Within transition-state theory on HSE06-D3(BJ)//r2SCAN+rVV10, the reaction Si-H* + SiMe3(NMe2) → Si-SiMe3* + HNMe2 (SiMe3(NMe2) = (dimethylamino)trimethylsilane) on 4H-SiC(0001), with one H on each top Si atom (0.98 nm² cell, gas at 10 Pa) (remark: r2SCAN+rVV10 missed its lab check on sticking probabilities; on the hexagonally stacked one of this polytype's two terraces) is found to have an activation energy of the reaction from the adsorbed state, from the local Arrhenius slope at 250 °C of 2.86 eV, a base-10 logarithm of the unimolecular rate constant from the adsorbed state in s⁻¹ at 250 °C of -17.7, a log10 kr (reverse reaction, kr in s⁻¹) at 250 °C of -8.8 and a log10 γ (γ = reaction probability per collision) at 250 °C of -29.9. Zr5InPb3 in P6_3/mcm (r2SCAN structure) was studied in r2SCAN meta-GGA, where its average carrier speed at the Fermi level equals 3.42 ×10⁵ m/s. A C atom (in C6H17HfN2O; bonded to 3 H and C; one of 2 alike) of the adsorbed product of the step O-Hf(NEtMe)3* + H2O → O-Hf(NEtMe)2(OH)* + HNEtMe (earlier: Hf(NEtMe)4 binds at O-H and loses NEtMe as HNEtMe) on hydroxylated monoclinic HfO2(-111), with 2.3 terminal OH and 2.3 bridging OH per nm² (coverage 0.76 per nm²) was studied in r2SCAN+rVV10 (remark: the product may have lower forms), where its d_C-H equals 1.09 Å, its carbon–carbon bond length equals 1.53 Å and its z − z(top heavy atom of the adsorbate-free surface) equals 3.6 Å. Within r2SCAN meta-GGA, SiC (polytype 3C, space group F-43m, dopant Sb, C-site dopant occupancy 6.25%, concentration 3.0×10²¹ cm⁻³) (periodic array of neutral dopants, at the undoped r2SCAN lattice, no spin-orbit coupling) (remark: not checked against measurements) is found to have a Fermi level position above the conduction band edge of the undoped host in the rigid-band approximation (RBA) at the same electron count of 0.960 eV and a D(EF) for rigid bands of the pure host at matched electron density of 5.6e+21 per eV per cm³. the gas-phase ligand exchange NbCl5 + Al(C2H5)3 → Nb(C2H5)Cl4 + Al(C2H5)2Cl was studied in transition-state theory with Eckart tunneling on ωB97M-V//ωB97X-D3(BJ) (remark: not checked against measurements; in ωB97M-V at 300 °C it's limited by collisions, so only an upper bound; overstated, as the saddle lies below the reactants), where its log₁₀ reaction probability per collision (100 °C, high-pressure limit) equals 0.0, its log₁₀ reaction probability per collision (200 °C, high-pressure limit) equals 0.0, its log₁₀ reaction probability per collision (300 °C, high-pressure limit) equals -0.1 and its log₁₀ reaction probability per collision (400 °C, high-pressure limit) equals -0.5. Within CCSD(T) with measured sublimation enthalpies and rev-vdW-DF2's formation energy of the solid, the reaction Ti(CH3)2Cp2(g) + 3 [Al(CH3)2Cl]2(g) + 13/2 H2(g) → Al3Ti(s) + 3 Al(CH3)Cl2(g) + 2 CpH(g) + 11 CH4(g) is found to have an enthalpy of reaction at 298 K of -1.58 eV. Within r2SCAN meta-GGA, interstitial O in amorphous InGaZnO4 (cooled at 3 K/ps) (mean over sites) (remark: a learned potential made the glass; not checked against measurements, and a related check on crystals missed; the RPA puts such levels lower in energy) is found to have a (−2/0) charge transition level below the CBM of 0.78 eV. Within r2SCAN-D4//ωB97X-D3(BJ), the gas-phase dissociative ionization e⁻ + LuS → Lu + S⁺ + 2 e⁻ (remark: not checked against measurements; includes a large, rough spin-orbit shift; an atom's spin-orbit lowering may be too small) is found to have a minimum energy thermochemically required for the reaction at 0 K of 15.82 eV. Within LAK on r2SCAN geometries, SiC (polytype 3C, space group F-43m, dopant P, Si-site dopant occupancy 6.25%, concentration 3.0×10²¹ cm⁻³) (periodic array of neutral dopants, at the undoped r2SCAN lattice, no spin-orbit coupling) (remark: not checked against measurements) is found to have an energy shift of the top of the valence band on doping, with the cores of the host atoms lined up of -0.099 eV, an unfolded spectral weight of the valence band maximum of 98 %, a phosphorus character of the valence band edge of 1.7 %, a doping-induced conduction band edge shift (aligned at the host cores) of -0.171 eV, a remaining spectral weight at the bottom of the conduction band of 99 % and an atom-projected weight of P at the conduction band edge EC of 8.4 %. Within r2SCAN + T-matrix and Boltzmann transport, a H dopant on a P site in zinc-blende InP in F-43m (neutral, H relaxed off the site, like an interstitial beside a vacancy) (remark: this method missed its lab check) is found to have a κL at 300 K with 1 × 10¹⁷ defects/cm³ of 63.4 W/m·K, a κ_lat(300 K) at a defect concentration of 1×10¹⁸ cm⁻³ of 57.7 W/m·K, a phonon thermal conductivity at 300 K and a defect density of 1 × 10¹⁹ cm⁻³ of 38.2 W/m·K, a κph (T = 300 K, N_def = 1 × 10²⁰ cm⁻³) of 17.5 W/m·K and a kL (300 K, defect conc. 1e21 cm⁻³) of 7.19 W/m·K. the reaction Rh(acac)3* → Rh(CH3C(O)CHC(CH2)O)(acac)2* + H* on Rh(111) precovered with 7.6 H per nm² (1.57 nm² cell, acac: acetylacetonate) was studied in harmonic transition-state theory on rev-vdW-DF2 (remark: this method missed its lab check on clean surfaces' barriers; may be too fast, as any rise to the separated fragments isn't counted), where its 200 °C forward rate constant, log10(k/s⁻¹) equals 8.0, its 300 °C forward rate constant, log10(k/s⁻¹) equals 8.9 and its 400 °C forward rate constant, log10(k/s⁻¹) equals 9.5. the gas-phase dissociative ionization e⁻ + AsHMe2 → AsHMe⁺ + CH3 + 2 e⁻ was studied in r2SCAN-D4//ωB97X-D3(BJ) (remark: not checked against measurements), where its minimum energy thermochemically required for the reaction at 0 K equals 11.16 eV. Within rev-vdW-DF2, Te on S's site in free-standing monolayer GaS (remark: not checked against measurements) is found to have an E_f (q = 0) vs. solid Te and α-S of 0.90 eV. Trichloro(propyl)silane adsorbed on a-Al2O3 (7.2 OH/nm²) (1.11 nm² cell, gas at 10 Pa) was studied in transition-state theory on HSE06-D3(BJ)//r2SCAN+rVV10 (remark: not checked against measurements; includes a surface proton's move; one patch of a glass that a learned potential made; the slab has a lower form), where its log10(equilibrium coverage) of the molecularly adsorbed species at 250 °C, as a fraction of sites and with reactions neglected equals -5.5. Within ωB97M-V//PBE0-D3(BJ), the gas-phase reaction SbMe2(vinyl) → SbMe2 + vinyl (remark: not checked against measurements) is found to have a bond dissociation energy at 298 K (as an enthalpy) of 280.9 kJ/mol, a Gibbs free energy of reaction at 298 K and 1 bar of 229 kJ/mol, a Gibbs free energy of reaction at 500 K and 1 bar of 194 kJ/mol and a Gibbs free energy of reaction at 700 K and 1 bar of 158 kJ/mol. Within transition-state theory on r2SCAN+rVV10, MoO2Cl2 adsorbed on bare NiAl(110) (0.92 nm² cell, gas at 10 Pa) (remark: not checked against measurements; a structure isn't fully relaxed) is found to have a log10(equilibrium coverage) of the molecularly adsorbed species at 250 °C, as a fraction of sites and with reactions neglected of 0.0.